Within r2SCAN, the LiInSn2Se6(010) surface (space group Cc, monoclinic) is found to have a surface energy of 0.3 J/m².
Within r2SCAN, the Fe3InGe2(0001) surface (space group P6/mmm, hexagonal) is found to have a surface energy of 1.4 J/m².
the CoNi3Si8(100) surface (space group Pm-3m, cubic) (NM calculation) was studied in r2SCAN, where its surface energy equals 1.9 J/m².
the ordered W0.75Mo0.25(331) surface (space group Fm-3m, cubic) was studied in r2SCAN, where its surface energy equals 3.6 J/m².
the BaSn3(30-31) surface (space group P6_3/mmc, hexagonal) was studied in r2SCAN, where its surface energy equals 0.4 J/m².
the Zr2NiAl3(10-14) surface (space group R-3m, rhombohedral) was studied in r2SCAN, where its surface energy equals 2.0 J/m².
Within r2SCAN, the Rb2NdAs5O15(10-1) surface (space group Cc, monoclinic) (remark: perhaps lowered by a distortion) is found to have a surface energy of 0.5 J/m².
the tetragonal garnet calcium metagermanate(101) surface was studied in r2SCAN (remark: may be polar), where its surface energy equals 1.4 J/m².
Within r2SCAN, the Ca2Y2O5(201) surface (space group Cmce, orthorhombic) is found to have a surface energy of 1.3 J/m².
the ordered SrZr0.2Ti0.8O3(01-18) surface (space group R-3m, rhombohedral) was studied in r2SCAN+rVV10, where its surface energy equals 1.4 J/m².
Within r2SCAN, the (001) surface of YFe2Al10 (space group Cmcm) is found to have a surface energy of 1.3 J/m².
Within r2SCAN, the pyrochlore bismuth iridate(331) surface is found to have a surface energy of 1.2 J/m².
the Ba2Pd3(010) surface (space group Cmce, orthorhombic) was studied in r2SCAN, where its surface energy equals 0.6 J/m².
the Bi3AsTe3S3(40-1) surface (space group Cm, monoclinic) was studied in r2SCAN+rVV10, where its surface energy equals 0.3 J/m².
Within r2SCAN, the Y4P3(0001) surface (space group R-3m, rhombohedral) is found to have a surface energy of 1.0 J/m².
the SrMg2UN4(101) surface (space group I-42m, tetragonal) was studied in r2SCAN, where its surface energy equals 1.0 J/m².